When the gas-phase reaction Hf(NMe2)3(OiPr) → Hf(NMe2)3 + OiPr is calculated with CCSD(T)//PBE0-D3(BJ) (remark: not checked against measurements), the bond dissociation energy at 298 K (as an enthalpy) is 525.1 kJ mol⁻¹.

When the gas-phase reaction MoCl(OH)4 → MoCl(OH)3 + OH is calculated with r2SCAN-D4//PBE0-D3(BJ) (remark: not checked against measurements), the bond dissociation energy at 298 K (as an enthalpy) is 325.6 kJ mol⁻¹.

We ran PBE0-D3(BJ) on the gas-phase reaction SbMe2(OSiMe3) → SbMe2 + OSiMe3 (remark: not checked against measurements) and found that its bond dissociation energy at 298 K (as an enthalpy) is 348.5 kJ mol⁻¹ and its reaction entropy at 298 K and 1 bar is 176 J/(mol K).

When the gas-phase reaction Mg(NEtMe)2 → Mg(NEtMe) + NEtMe is calculated with PBE0-D3(BJ) (remark: not checked against measurements), the bond dissociation energy at 298 K (as an enthalpy) is 271.2 kJ mol⁻¹ and the reaction entropy at 298 K and 1 bar is 188 J/(mol K).

When the gas-phase reaction Ag(mmp) → Ag + mmp (mmp: 1-methoxy-2-methyl-2-propoxo) is calculated with CCSD(T)//PBE0-D3(BJ) (remark: not checked against measurements), the bond dissociation energy at 298 K (as an enthalpy) is 219.2 kJ mol⁻¹.

When the gas-phase reaction InMe2(NHiPr) → InMe2 + NHiPr is calculated with CCSD(T)//PBE0-D3(BJ) (remark: not checked against measurements), the bond dissociation energy at 298 K (as an enthalpy) is 300.4 kJ mol⁻¹.

We ran ωB97M-V//PBE0-D3(BJ) on the gas-phase reaction TeI → Te + I (remark: spin-orbit coupling is treated only roughly) and found that its bond dissociation energy at 298 K (as an enthalpy) is 166.0 kJ mol⁻¹, its Gibbs free energy change of the reaction at 298 K and 1 bar is 139 kJ mol⁻¹, its Gibbs free energy change of the reaction at 500 K and 1 bar is 120 kJ mol⁻¹ and its Gibbs free energy change of the reaction at 700 K and 1 bar is 101 kJ mol⁻¹.

We ran PBE0-D3(BJ) on the gas-phase reaction SiBr → Si + Br and found that its bond dissociation energy at 298 K (as an enthalpy) is 367.7 kJ mol⁻¹ and its reaction entropy at 298 K and 1 bar is 95 J/(mol K).

When the gas-phase reaction PH2(NiPr2) → PH2 + NiPr2 is calculated with CCSD(T)//PBE0-D3(BJ) (remark: not checked against measurements), the bond dissociation energy at 298 K (as an enthalpy) is 264.9 kJ mol⁻¹.

When the gas-phase reaction SiMe2(OH)2 → SiMe2(OH) + OH is calculated with ωB97M-V//PBE0-D3(BJ) (remark: not checked against measurements), the bond dissociation energy at 298 K (as an enthalpy) is 565.3 kJ mol⁻¹, the Gibbs free energy change of the reaction at 298 K and 1 bar is 515 kJ mol⁻¹, the Gibbs free energy change of the reaction at 500 K and 1 bar is 481 kJ mol⁻¹ and the Gibbs free energy change of the reaction at 700 K and 1 bar is 447 kJ mol⁻¹.

We ran r2SCAN-D4//PBE0-D3(BJ) on the gas-phase reaction ZrF4(NHMe2) → ZrF4 + HNMe2 (remark: not checked against measurements) and found that its bond dissociation energy at 298 K (as an enthalpy) is 106.2 kJ mol⁻¹.

We ran ωB97M-V//PBE0-D3(BJ) on the gas-phase reaction TaF3 → TaF2 + F (remark: may be wrong, to judge by measurements; a ground state's spin is unsure) and found that its bond dissociation energy at 298 K (as an enthalpy) is 636.5 kJ mol⁻¹, its Gibbs free energy change of the reaction at 298 K and 1 bar is 593 kJ mol⁻¹, its Gibbs free energy change of the reaction at 500 K and 1 bar is 565 kJ mol⁻¹ and its Gibbs free energy change of the reaction at 700 K and 1 bar is 537 kJ mol⁻¹.